crystal	space group	system	theory	remark	result
Pt3Te8	R-3, rhombohedral	neutral V(Te) (2-fold site), 33-atom cell	r2SCAN	-	mean outward displacement of first-shell atoms from the defect site 0.179 Å; largest atomic shift in the host crystal 0.227 Å
Pt4Au8GaSn11	C2	-	PBEsol	-	density of states N(E) averaged over approximately E_F ± 0.4 eV 0.395 states/eV per atom
Ca3Cu4Sr	P3m1, trigonal	Mg(Ca) (site 3 of 3), 1 in 12	r2SCAN	-	substitution energy 0.6 eV
Al5CdGa5O16	Cm, monoclinic	Ge(Ga) (site 3 of 4), 1 in 5	r2SCAN+D3(BJ)	doubtful: the moment doesn't fit the electron count, so bands are partly filled on this k-mesh	net spin magnetization integrated over the cell 0.875 Bohr magnetons; maximum local spin moment 0.206 Bohr magnetons
KNa3O2	Imma, orthorhombic	-	LMBJ	doubtful	directionally averaged hole effective mass (harmonic mean) 7.569 m_e
Cs4Li4S3Se	Cm, monoclinic	-	r2SCAN	-	directionally averaged hole effective mass (harmonic mean) 1.467 m_e
PdSi2Y3Zn3	P-62m, hexagonal	-	r2SCAN+SOC	-	average volume per atom 19 Å3/atom
BaNiO6SbSr	F-43m, cubic	-	SCAN	-	average volume per atom 12 Å3/atom